{"formula": "CdHg2Zn2Te5", "sg": "C2", "case": "(100) surface, 10.0 Å film", "xc": "AM05", "calculated minimum vertical band gap [eV]": 1.324}